compound, observed, functional, refractive index calculated with the PBEsol functional, PBEsol-calculated refractive-index anisotropy Δn
alpha-PbO2-type germanium(IV) oxide, "GeO2 (amorphous): refractive index 1.607 (at 589 nm); GeO2 (hexagonal, P3121): size of the birefringence 0.04", "PBEsol, on the structure from r²SCAN, of the electrons alone, at long wavelengths", 2.123, 0.041